First-principles data

At the r²SCAN+rVV10 level, the reaction Li* + F* + HCOOH(g) → Li vacancy + Li(HCOO)(g) + HF(g) at a top Li atom (originally bonded to 5 F) on LiF(100) (1.18 nm² cell) (remark: this method missed its lab check on which materials etch) shows an overall reaction energy per removed atom of 3.74 eV.
At the r²SCAN with semicore states level, an O atom (bonded to 4 Zn at 1.86 to 2.08 Å) in amorphous indium zinc oxide with an atomic In:Zn ratio of 1:3 (pristine structure from quench run 1) (remark: such values missed their lab check; a learned potential made the glass) shows a nuclear quadrupole coupling constant C_Q of ¹⁷O of 2.71 MHz.
At the PBE0-D3(BJ)/SMD//B3LYP-D4 with no outer waters level, the aqueous conversion of [Mn(OH)4(H2O)2]⁻ (octahedral, quintet) to [Mn(OH)4]⁻ (square planar, quintet) (liquid water as the balancing species) (remark: not checked against measurements; a structure keeps a stray imaginary mode) shows a ΔG⦵ at 25 °C of -11.7 kJ mol⁻¹.
According to PBE0-D3(BJ)/SMD//B3LYP-D4 with 12 explicit outer waters, the aqueous-phase deprotonation reaction [Sn(C2H3N3)(H2O)3]²⁺ → [Sn(C2H3N3)(OH)(H2O)2]⁺ + H⁺ (ligand, in any protonation state: 1,2,4-triazole) (remark: the same calculation in ωB97M-V/SMD missed its lab check; the method's mean absolute error on like measurements is 2.2 log units) has a negative base-10 logarithm of the acid dissociation constant at 25 °C of 0.8.
According to r²SCAN+rVV10, SiCl4 on α-quartz SiO2(0001) with 9.7 F per nm² (non-dissociative adsorption, θ = 0.70 nm⁻²) has a total Bader charge summed over the adsorbate atoms, net of nuclear charge of 0.03 e and a VL shift upon adsorption of -0.05 eV.
At the r²SCAN+rVV10 level, the reaction Si-H + H2 → Si-H + H2 of one molecule with one Si-H bond in a-SiN:H with 20 at.% H (Si44N62H26 model) (at one 1.49 Å Si–H bond selected for a low transition-state energy, attacked Si coordinated by 1 H and 3 N, leaving H by 1 Si) (remark: this method missed its lab check on reaction energies; the glass is a bond-switching model; an exchange, so it measures only a rearrangement of the glass) shows an energy change on reaction (starting from the free gas and the empty glass, by-product lost to the gas phase, negative if energetically favoured) of 0.00 eV.
At the DD-RSH-CAM level, an Ir-on-Hf substitution in HfO2 (Pca2_1, no. 29) (remark: spin-orbit coupling matters here, and is left out; less sure for a partly filled d or f shell) shows a trap level Et − Ev (2+/1+) of 1.54 eV, a trap depth Ec − Et (2+/1+) of 5.56 eV, a trap level Et − Ev (1+/0) of 2.26 eV, a trap depth Ec − Et (1+/0) of 4.85 eV, a trap level Et − Ev (0/1-) of 3.23 eV and a trap depth Ec − Et (0/1-) of 3.87 eV.
According to harmonic transition-state theory on optB88-vdW//rev-vdW-DF2, AlH(CH3)F* → AlHF* + CH3* on Al-terminated RuAl(100) (remark: the same calculation in rev-vdW-DF2 missed its lab check on barriers) has a log10 of the forward rate constant in s⁻¹ at 200 °C of -1.0, a log10 of the forward rate constant in s⁻¹ at 300 °C of 1.4, a log10 of the forward rate constant in s⁻¹ at 400 °C of 3.1, a 300 °C reverse rate constant per site at unit coverages, log10(k/s⁻¹) of 5.8 and a log10 of the reaction probability per incident gas molecule at 300 °C of 0.0.
According to r²SCAN+rVV10, a vanadium film strained to the in-plane lattice constant of bare, tungsten-terminated WC(0001) (1 ML) has a work function Φ of 3.55 eV, a nearest-neighbour distance between first-layer atoms and substrate W atoms of 2.73 Å, a net Bader charge per atom of the first layer of 0.26 e, a layer-resolved Hirshfeld spin moment per atom of the top layer, absolute value of 2.74 Bohr magnetons and a d-band center (εd) of the topmost layer relative to EF of 0.92 eV.
At the r²SCAN+rVV10 level, polar o-Hf0.5Zr0.5O2 with 6.25% of the cations replaced by Ti (ε = -3% (biaxial), (111) film, Hf15Zr15Ti2O64 SQS supercell, uniform P reversal, oxygen moving across the cation planes via a Pbcm structure) (remark: this method missed its lab check; real films switch at far lower fields) shows a theoretical intrinsic coercivity from the steepest slope of the polarization-reversal path, forward of 13.2 MV/cm and an ideal coercive field from the steepest point of the switching energy profile, backward of 12.6 MV/cm.
According to PBE0-D3(BJ)//ωB97X-D3(BJ), the gas-phase dissociative ionization e⁻ + Mo(NtBu)Cl → Mo(NtBu)⁺ + Cl + 2 e⁻ (remark: not checked against measurements) has a 0 K thermochemical threshold energy of 10.92 eV.
According to scalar-relativistic MP2, an isolated neutral Cr–Sb atom pair (lowest-energy electronic solution found, classical scattering integral over the repulsive part of the pair potential, energy as ECM) (remark: not checked against measurements) has a diffusion cross-section Q⁽¹⁾ at E = 100 eV of 4.60 Å².
At the r²SCAN+rVV10//rev-vdW-DF2 level, Ru(CH3NC(CH3)NCH2)* → Ru* + CH3NC(CH3)NCH2* on Ru(10-11) (remark: this method puts whole depositions too far uphill) shows a ΔE of reaction with adsorbates at infinite separation of -0.35 eV.
According to HSE06, a substitutional Cu impurity in diamond cubic Si (charge -2, spin 1/2, about Cs symmetry, nucleus: Cu with 4 Si at 2.27 to 2.31 Å, part of the defect, 2.31 Å from the atom with the most spin) (remark: transition-metal guests' couplings missed their lab check; much of the isotropic part may be the PAW potential's error; the orbital term is left out, and may be large) has a ⁶³Cu isotropic hyperfine constant of -41.6 MHz.
According to PBEsol on r²SCAN+rVV10 geometries, a shorted capacitor of wurtzite AlN (0001) between Ru(0001) electrodes (10 cation planes thick, hcp Ru strained to fit the film, abrupt single-domain model) (remark: the same calculation in HSE06 missed its lab check; sensitive to the k-mesh) has an n-type SBH (polarization away from the interface) of 2.52 eV, an electron Schottky barrier height with polarization pointing toward the interface of 2.71 eV, a hole Schottky barrier height with polarization pointing away from the interface of 1.71 eV and an EF − EV at the interface that the polarisation points towards of 1.52 eV.
According to CCSD(T)//ωB97X-D3(BJ), gaseous PH2I (name: iodophosphine) has an IP_vert of 9.34 eV.
At the PBE0-D3(BJ)//ωB97X-D3(BJ) level, the unimolecular decomposition of IrF2(NH2)(g) to IrF(NH2)(g) and F(g) (remark: not checked against measurements; a ground state's spin is unsure) shows an energy required to break the bond at T = 0 K of 3.77 eV.
According to PBEsol, the Σ3(11-1)/(-1-15)[1-10] asymmetric tilt boundary of body-centered cubic molybdenum (remark: the same calculation in r2SCAN missed its lab check) has a GB energy of 1.026 J m⁻².
According to r²SCAN+rVV10, the etch step (*Ge)(*Si)SiF2 + F(g) → (*Ge)SiF3 + *Si• (F• breaking the Si-Si back bond; once the site has reacted with 1 F2) on Si0.5Ge0.5(100) (2×1) reconstruction with one F on each atom of the dimers (one Si at the site starts with bonds of 1.59 and 1.59 Å to F, 2.34 Å to another Si and 2.38 Å to Ge, simulation cell of 1.22 nm²) (remark: not checked against measurements; one random arrangement of the alloy; the path was followed in a higher electronic state) has an E(product) − E(separated reactants) of -4.03 eV.
According to PBE0-D3(BJ)/SMD//B3LYP-D4, Si–N bond cleavage in Si(NHSiH3)2(OH)-NHSiH3 (a silicon nitride cluster model) by OH⁻ with N(CH3)4⁺ in aqueous solution (3 more waters included explicitly, 1 mol dm⁻³ etchant with its components already associated, proceeds associatively, not by the lowest path found) (remark: this method missed its lab check; ωB97M-V's Si-N barriers are far below those from measured etch rates) has a Gibbs free energy barrier at 25 °C (largest rise from the reactants or any preceding minimum) of 63.2 kJ mol⁻¹.
At the r2SCAN level, a Zn atom (bonded to 4 O at 1.95 to 2.10 Å) in underdense amorphous InGaZnO4 of density 5.24 g/cm³ (pristine structure from quench run 5) (remark: such values missed their lab check; a learned potential made the glass) shows a ⁶⁷Zn quadrupole coupling constant (C_Q) of 17.0 MHz and a quadrupolar asymmetry parameter ηQ of 0.40.
According to r2SCAN, Cu substituting for Ni at the Σ11 (113)[1-10] symmetric tilt grain boundary in fluorite NiSi2 (one solute atom per 0.72 nm²) (remark: not checked against measurements) has a min E_seg vs. substitutional solute in bulk NiSi2 (E_seg < 0: segregation favored) of -0.54 eV.
According to PBEsol ΔSCF on r²SCAN geometries, an interstitial H atom in cubic O3Sc2 (Ia-3, no. 206) (charge +1, atom: O with 1 H at 1.00 Å, 4 Sc at 2.20 to 2.43 Å and 1 O at 2.56 Å, 1.0 Å from the defect) (remark: such values missed their lab check) has an O 1s BE shift vs. pristine crystal of 2.18 eV.
At the TASK level, an O vacancy with added H near the interface of amorphous HfO2 on amorphous In2O3 (1.3 Å into the amorphous In2O3 from interface 1) (remark: one site in one model; shallow levels aren't counted; the passivant doesn't stay bonded at the defect; its depth differs with its charge) shows a charge state stable throughout the band gap of amorphous In2O3 of 3 e.
At the HSE06 on r²SCAN geometries level, a Zn atom (bonded to 4 O; 3.10 Å from the defect) at an O vacancy holding two H (charge 0; as two H on metals; the missing O was bonded to 1 In and 2 Ga; nearest metals Ga at 1.8 Å, In at 2.1 Å, Ga at 2.5 Å, Zn at 3.3 Å and Ga at 3.4 Å) in In-Ga-Zn oxide (amorphous, 2:3:1 metal atomic ratio) (remark: such values missed their lab check; a learned potential made the glass) shows a ⁶⁷Zn quadrupole coupling constant (C_Q) of -24.6 MHz.
According to CCSD(T)//ωB97X-D3(BJ), the gas-phase dissociative electron attachment e⁻ + EtCp → C5H4 (SMILES [C]1C=CC=C1) + C2H5⁻ (parent molecule: ethylcyclopentadienyl radical) (remark: not checked against measurements) has a 0 K thermochemical threshold energy of 4.64 eV.
At the RPBE level, Si substituting for Al at the (101)[010] symmetric tilt grain boundary in θ-CuAl2 (1.08 solute atoms per nm²) (remark: not checked against measurements; a lower structure of the clean boundary exists) shows a most-stable-site segregation energy, bulk CuAl2 same-site reference, negative when bound of -0.03 eV.
At the r²SCAN+rVV10//rev-vdW-DF2 level, *CH3NH → *CH2NH + *H over W(110) (remark: the same calculation in rev-vdW-DF2 missed its lab check) shows a reaction barrier measured from the adsorbed reactant of 0.60 eV.
According to ωB97M-V//ωB97X-D3(BJ), the gas-phase dissociation GeCl(OMe)⁺ → GeCl⁺ + OCH3 (remark: not checked against measurements) has a dissociation energy at 0 K of 1.49 eV.
According to RPBE ΔSCF on r²SCAN+rVV10 geometries, a surface Rh atom (bonded to 9 Rh, and to O and C of the adsorbate; level with the adsorbate-free surface's top heavy atom; one of 2 alike) beside intact adsorbed dicobalt hexacarbonyl tert-butylacetylene on clean Rh(111) (coverage 1.01 × 10¹⁴ cm⁻²) (remark: its lab check passed, but had no case like this; at best metastable, as a reacted form is lower) has an EB(Rh 3d5/2) (EF = 0, calibrated to one experimental line) of 306.99 eV and a Rh 3d5/2 BE shift from the substrate signal of -0.23 eV.
At the ωB97M-V//ωB97X-D3(BJ) level, the gas-phase dissociative ionization e⁻ + allyl → CH2CHCH + H⁺ + 2 e⁻ (parent molecule: allyl radical) (remark: not checked against measurements) shows a 0 K thermochemical threshold energy of 18.11 eV.
According to r2SCAN, an O atom (bonded to 4 In and 1 Zn; 3.89 Å from the defect) at interstitial H (charge -1; as H on metal; nearest metals Zn at 1.6 Å, In at 2.0 Å, Zn at 2.8 Å, Zn at 3.5 Å and Zn at 3.6 Å) in In-Ga-Zn oxide (amorphous, 2:1:2 metal atomic ratio) (remark: not checked against measurements; a learned potential made the glass; usually not the lowest form at this charge; without the cell's charged background, about 0.2 eV higher per unit of positive charge; with the core hole its sign may differ) has an initial-state O 1s core-level shift (CLS) from the mean O binding energy in the defect-free film of -0.14 eV and an O 1s BE shift (initial state only, same atom, defective minus pristine) of 0.01 eV.